Calculated properties

Formula; Space group; Method; Cell volume per atom [A^3/atom]
Hf4 Mo1; R-3m; HSE; 21